Calculated properties

α-quartz SiO₂(0001) slab with 9.7 F nm⁻² on the surface, etch step (*O)2SiF2 + CF3(g) → (*O)SiF2(CF3) + *O• (CF3• breaking the Si-O back bond, from the Si side), 1.44 nm² cell by ωB97M-V//r²SCAN+rVV10 with a CCSD(T) cluster correction (remark: not checked against measurements) => pre-reaction adsorption energy, negative for a bound state -0.15 eV, reaction energy from the separated reactants to the product 2.62 eV
gaseous V(NMe2), name: (dimethylamido)vanadium by G0W0@ωB97X-D3(BJ)//ωB97X-D3(BJ) (remark: not checked against measurements) => binding energy of the occupied level numbered 1 from the HOMO, degenerate sets counted once 6.5 eV, binding energy of the occupied level numbered 2 from the HOMO, degenerate sets counted once 7.2 eV, binding energy of the occupied level numbered 3 from the HOMO, degenerate sets counted once 7.6 eV, binding energy of the occupied level numbered 4 from the HOMO, degenerate sets counted once 8.1 eV, binding energy of the occupied level numbered 5 from the HOMO, degenerate sets counted once 11.0 eV, binding energy of the occupied level numbered 6 from the HOMO, degenerate sets counted once 12.8 eV
amorphous In-Zn oxide (In:Zn = 1:5), O atom (bonded to 2 In and 2 Zn at 2.03 to 2.17 Å), defect-free, quenched sample 4 by HSE06 on r²SCAN geometries (remark: such values missed their lab check; a learned potential made the glass) => ¹⁷O quadrupolar coupling constant C_Q 2.76 MHz
NH₂ adsorbed on the (10-15) surface of ruthenium precovered with 1.2 dmbd per nm², 1.69 nm² cell, dmbd: 2,3-dimethylbutadiene by rev-vdW-DF2 (remark: this method missed its lab check on clean surfaces; the clean surface's cell may differ in width) => weakening of adsorption relative to the clean surface (positive if weaker) 0.02 eV
monolayer of GaInSe₃ adopting the α-In₂Se₃ structure, layer sequence Se–In–Se–Ga–Se from top to bottom, the polar form is the one with its fourfold metal below, in the reversed form with its fourfold metal above, on the polar form's lattice by HSE06 on r²SCAN+rVV10 geometries (remark: not checked against measurements) => E − E_polar 417.80 meV per 5-atom cell, electrostatic potential offset of the upper vacuum from the lower vacuum 1.188 V
alpha-GaN, Ca_Ga–Be_Ga complex, charge -1, spin 1/2, about C1 symmetry, nucleus: N with 1 Be at 1.80 Å, 2 Ga at 1.96 to 1.98 Å and 1 Ca at 2.25 Å, with the most spin by HSE => isotropic part of the nitrogen-14 hyperfine tensor 30.8 MHz, ¹⁴N anisotropic hyperfine constant b (A∥ = a + 2b) 36.8 MHz, e²Qq/h (¹⁴N) 4.20 MHz, asymmetry of the EFG tensor 0.31, net unpaired spin inside the atomic Voronoi polyhedron 0.784 electrons, integrated s spin density inside the atomic PAW sphere 0.021 electrons
sinoite (Si₂N₂O), Sb_Si, net spin 0 μB at charge +1 and 1 μB at charge 0 by HSE (remark: other motions may carry the capture; such barriers missed their lab check, and real ones can be far lower) => Marcus barrier for electron capture in charge state +1 0.42 eV
amorphous phase of In-Ga-Zn-O with 1:1:2 cation stoichiometry, O atom (bonded to 4 In; 3.26 Å from the defect) at interstitial H (charge +1; as a hydroxyl; nearest metals In at 2.7 Å, In at 2.8 Å, Zn at 2.9 Å, Zn at 2.9 Å and Ga at 3.1 Å) by r²SCAN (remark: not checked against measurements; a learned potential made the glass; without the cell's charged background, about 0.2 eV higher per unit of positive charge; with the core hole its sign may differ) => initial-state O 1s core-level shift (CLS) from the mean O binding energy in the defect-free film -0.43 eV, initial-state ΔBE(O 1s) vs. the same atom without the defect -0.34 eV
Ta (Im-3m), randomly placed W atoms on Ta sites, 6.0 per 100 lattice sites by GGA-PBEsol => volumetric mass density 17.3 g/cm³, ΔV/V0 vs. the defect-free crystal with equal site count (uncertainty ≥ 0.5 percentage points) -0.9 %
Al₂O₃ on (0001) GaN, Ga atom (bonded to 4 N at 1.90 to 1.96 Å; 4.0 Å from the defect's centre; 3.5 Å into the GaN from the interface at the Ga face (0001) of GaN) at interstitial H (charge -1; 0.1 Å into the amorphous Al2O3 from the interface at the Ga face (0001) of GaN) in a stack by HSE06 ΔSCF (remark: atoms' shifts narrowly missed their lab check; one small model of the interface; the glass has partly ordered) => Ga 2p chemical shift relative to the same atom in the absence of the defect -0.58 eV
vacuum-separated Hf₀.₅Zr₀.₅O₂ (211) slab containing 5 cation planes and constructed from the antipolar orthorhombic structure (space group Pbca), indexed on a 10.0 × 5.2 × 5.1 Å cell, Hf and Zr in alternate planes, with 4 × (O replaced by NH) on each face per 90 Å² cell by r²SCAN+rVV10 (remark: not checked against measurements; sensitive to the arrangement of H) => unsigned vacuum potential jump ΔV_vac between opposite faces 0.04 eV, ionization energy shift with respect to the bare film (referenced to the bulk band edge, average of both faces) -0.92 eV
a bilayer of H-WSeTe (Se-W-Te from the bottom) on H-WSeTe (Te-W-Se from the bottom) in AbA BcB stacking, sites lettered from the bottom, anions in capitals by rev-vdW-DF2 with spin-orbit coupling (remark: not checked against measurements) => valence band maximum at the Γ point with respect to the top-surface vacuum level -4.315 eV, VBM weight on layer 1 from the bottom 47 %, VBM weight on layer 2 from the bottom 53 %, CBM energy at 0.58 of the distance from Γ to K, referenced to the top-surface vacuum level -3.643 eV, layer 1 contribution to the CBM (layers counted from the bottom) 64 %, layer 2 contribution to the CBM (layers counted from the bottom) 36 %
bare Si₀.₅Ge₀.₅(100) in the p(2×2) buckled-dimer reconstruction, Cl atom (bonded to Ge of the surface) of reacted ClF3 (split into Cl (on Ge) and 3 × F (on Si)), coverage 0.82 per nm² by PBEsol ΔSCF on r²SCAN+rVV10 geometries (remark: one random arrangement of the alloy; other products may be lower) => Cl 2p3/2 binding energy (referenced to the vacuum level of the adsorbate-free surface, calibrated to one measured line) 203.21 eV
m-ZrO₂, Fᵢ–Nb_Zr complex, charge 0, atom: O with 1 Nb at 1.92 Å and 2 Zr at 2.16 to 2.24 Å, 1.9 Å from the defect by HSE06 ΔSCF on r²SCAN geometries (remark: such values missed their lab check) => oxygen 1s core-electron binding energy minus its value at the same site in the defect-free lattice 0.56 eV, O 1s core-level shift with respect to the site-averaged pristine bulk value 0.31 eV
C diffusion along the coincidence interface of Mo(110) with TiN(001), matched at 12:10 surface cells, rotated by 26.2°, TiN strained by -1.9% and -4.1% by GGA-PBEsol (remark: the same calculation in r2SCAN missed its lab check; an idealized interface) => carbon interstitial migration energy in the [-111] direction 2.35 eV, carbon interstitial migration energy in the [1-12] direction 2.35 eV
SiO₂ on biaxially strained Si₀.₅Ge₀.₅(001) (in-plane lattice constant of Si), Si dangling bond (backed by two Si and one Ge, a centre of the Pb family) near the interface, 0.9 Å into the Si0.5Ge0.5 from interface 1, total charge 0, reaction: Si-H + HF → Si-F + H2 by r²SCAN+rVV10 (remark: one path at one site in one model; not checked against measurements) => forward barrier height 1.51 eV
uncoated rutile-phase TiO₂(110), ordered monolayer of the phosphonic acid C6H6F9O3P (R-PO(OH)2 → RPO3H* + H*, R = 1H,1H,2H,2H-perfluorohexyl, H* on a surface anion), 2.09 molecules per nm², 2 per cell by rev-vdW-DF2 (remark: this kind of calculation missed its lab check; sensitive to the slab's thickness; such changes were mostly too negative) => work function shift ΔΦ on coating (vacuum-level step, excluding band bending) 0.00 eV
gas-phase abstraction step [Ir(EtCp)(CO)2] + OH → [Ir(cyclo[C(CHCH₃)CHCHCHCH])(CO)₂] + H₂O by PBE0-D3(BJ)//ωB97X-D3(BJ) (remark: the same calculation in ωB97M-V missed its lab check on transition metals' reaction enthalpies) => heat of reaction ΔH at 298 K -124.7 kJ mol⁻¹
monoclinic Ga₂O₃, Ti_Ga–Si_Ga complex, charge +1, spin 1/2, on the Ga site with 4 O at a mean 1.84 Å and the Ga site with 6 O at a mean 2.00 Å, about Cs symmetry, nucleus: Si with 4 O at 1.64 to 1.65 Å, part of the defect, 3.31 Å from the atom with the most spin by DD-PBE0 on HSE06 geometries (remark: the isotropic part lacks core polarization) => isotropic part of the ²⁹Si hyperfine tensor -0.37 MHz, anisotropic ²⁹Si hyperfine constant b (A∥ = a + 2b) -0.40 MHz
polar o-phase (Pca21) ZrO₂ (100) film with 6 layers of metal ions and vacuum on both sides, polar axis c, 1×2 cell, bare, doped with 2 Nd for Zr and 1 O vacancy per 51 Å² cell, dopants in the outermost cation layer by r²SCAN+rVV10 (remark: this method missed its lab check; the doped film is only metastable; the doped film is only metastable with the dopants in the middle) => dopant segregation energy referenced to the mid-film site, negative when segregation is favored -0.845 eV per Nd
non-crystalline In-Ga oxide of metal composition In:Ga = 2:1, O atom (bonded to 3 In and 1 Ga at 1.97 to 2.27 Å), defect-free, quenched sample 7 by HSE06 on r²SCAN geometries (remark: such values missed their lab check; a learned potential made the glass) => ¹⁷O quadrupolar coupling constant C_Q 3.56 MHz
tetragonal NbAl₃ (I4/mmm), D022 structure, in shear on (110) along [1-10], other stresses relaxed by RPBE (remark: not checked against measurements; in r2SCAN an instability sets in before the peak) => shear strain (engineering) at peak stress 19.1 %
cubic NiSi₂ (Fm-3m), interstitial tin (Snᵢ) diffusion by r²SCAN => QTAIM charge of Sn in the ground-state configuration 0.56 e, μ(Sn) in the lowest-energy state 0 μ_B, defect-induced volume change upon relaxation, lowest-energy state 30.1 Å³, shortest Sn-Ni distance in the lowest-energy state 2.49 Å, shortest Sn-Si distance in the lowest-energy state 2.76 Å
gaseous CBr3, name: tribromomethyl radical by binary-encounter-Bethe (BEB) theory on G0W0 levels//ωB97X-D3(BJ) (remark: not checked against measurements) => energy of the electron-impact ionisation cross-section maximum 62 eV
cubic Rh (Fm-3m), (111) cleavage with H occupying interstitial sites on the fracture plane, 8.0 H per nm² or 1 per 2 primitive cells of the plane, neutral cell, cut between atomic planes 2.19 Å apart by RPBE on rescaled r²SCAN geometries => change in relaxed ideal work of fracture per H atom (energy at the new surface minus that in the bulk, negative if embrittling) -0.72 eV, relative shift of the relaxed separation work from the pure-crystal value -24.6 %
(110)-oriented germanium in which every top surface atom carries one H atom, etch step (*Ge)(*GeH)2Ge• + CCl4(g) → (*Ge)(*GeH)2GeCl + CCl3(g) (the dangling bond taking Cl from CCl4), 1.36 nm² cell by transition-state theory on rev-vdW-DF2//r²SCAN+rVV10 (remark: r2SCAN+rVV10 missed its lab check on barriers; semilocal DFT tends to lower or remove radicals' barriers) => log10 of the reaction rate per free site in s⁻¹ from the gas phase at 1 Torr and 600 °C 3.8
zinc-blende ZnSe (F-43m), N_Se–Cl_Se complex, charge 0, Cs symmetry by PBEsol at r²SCAN's lattice => average distance between the defect N and its 4 neighbouring Zn atoms in a supercell of 64 lattice sites sampled at a single k-point 1.960 Å
RuCp2 adsorbed on Si(100)-(2×1), with one Br on each dimer atom, coverage 0.85 per nm², intact by r²SCAN+rVV10 => Bader net charge on the adsorbed molecule or its fragments 0.03 e, change in vacuum level on adsorption -0.27 eV
reaction Al(CH₃)₃* → Al(CH₃)₂* + CH₃* on Al/Ir-terminated IrAl(110) precovered with 2.9 PF₃ per nm², 1.02 nm² cell by RPBE//rev-vdW-DF2 (remark: a bond is so stretched that an adsorbate may be little more than its pieces; an adsorbed state may be short-lived; no saddle, as the path falls straight to the products; the reactant is unbound in this method, so this means little) => barrier along the proposed path, relative to the adsorbed reactant 0.17 eV
cubic Cu (Fm-3m), brittle cleavage along a (100) sheet of As solutes occupying Cu lattice sites, 3.92 As per nm² or 1 per 4 primitive cells of the plane, neutral cell, cut between atomic planes 1.79 Å apart by r²SCAN (remark: not checked against measurements) => relaxed W_sep (total for the two surfaces) 2.71 J m⁻²
diamond (C), Pd_C, charge -1, spin 3/2, about Td symmetry, nucleus: C with 4 C at 1.52 to 1.54 Å, 5.06 Å from the atom with the most spin, mean of 12 alike by HSE => ¹³C hyperfine tensor eigenvalue with the smallest absolute value 1.42 MHz, middle principal component of the carbon-13 HFC tensor (ordered by magnitude) 1.51 MHz, ¹³C hyperfine tensor eigenvalue with the largest absolute value 2.57 MHz, core spin-polarisation contribution to the ¹³C Fermi contact term -0.26 MHz
m-HfO₂, V_O–W_Hf complex, on the O site with 3 Hf neighbours at a mean 2.08 Å, net spin 2 μB at charge -2 and 1 μB at charge -3 by HSE (remark: the spin is unsure; such energies were too low in their lab check) => Franck-Condon photoionization energy for electron release from charge -3 1.49 eV